crystal	case	method	remark	ionization potential [eV]
ordered In₀.₃₇₅Ga₀.₆₂₅Se	sheet, in-plane εxx = εyy = -1%	LDA	doubtful	5.99
PtS₂	sheet	rSCAN	-	6.71
SnO	sheet, +2.4% uniaxial strain in its plane, at right angles to a shortest lattice vector	PBEsol	-	5.47
VSeTe	sheet, +1% biaxial strain in its plane	AM05	-	5.25
BaSb₂Te₄	sheet	PBE	-	5.37
ordered W₀.₅Mo₀.₅O₃	sheet, in-plane εxx = εyy = +1%	LDA	doubtful	8.92
PtO2	sheet	HSE06@PBE	-	8.15
In₆S₂Se₃Te	sheet, in-plane εxx = εyy = +1.2%	LDA	-	5.98
HfSSe	sheet	PBEsol	-	5.67
Sc2Te3	sheet	PBE	-	5.32
HfZrSiGeTe8	sheet	PBE	-	4.71
BiGaTe₃	sheet	LDA	doubtful	5.05
Cl₆CoIr	sheet, in-plane εxx = εyy = +1.5%	TPSS	-	6.49
GeSc₂Te₄	sheet	HSE06	-	5.53
Sb2Te2S	sheet	r2SCAN	-	5.18
ordered Hf₀.₅Zr₀.₅S₂	sheet, uniaxial ε = +1.6% along the shortest lattice translation	PBEsol	-	6.32
ordered SnS₁.₂₅Se₀.₇₅	sheet	PBEsol	doubtful	6.10
AlAuSe₂	sheet	PBE0@PBE	doubtful	6.08
Br₅ClGeZn	sheet	PBE+D3	doubtful	6.94
PtTe₂	sheet	PBE	-	4.81
MoS₂	sheet, ΔL/L0 = +1.6% along the in-plane direction orthogonal to a shortest lattice vector, other dimensions clamped	LDA	-	6.09
GeSb₂Te₄	sheet, in-plane εxx = εyy = +2%	PBE	doubtful	4.69
Ge₂S₅SbSc	sheet	LDA	doubtful	6.67
S₂Sn	sheet	LDA	-	6.88
ordered W₀.₅Mo₀.₅Se₂	sheet	HSE03	-	5.50
Bi₂S₃Sb₂SeTe₂	sheet	PBEsol	-	5.87
ZnCl2	sheet, -1% biaxial strain in its plane	HSE06@PBE	-	8.89
OSb₂Te₂	sheet	PBE	-	4.62
GaIn₅Se₄Te₂	sheet, in-plane εxx = εyy = +3%	PBEsol	doubtful	5.76
GeMgO₄Sn₂	sheet	PBEsol	doubtful	4.64
SnBiSbTe4	sheet	PBE	-	5.08
CdF₂	sheet	PBE	-	8.83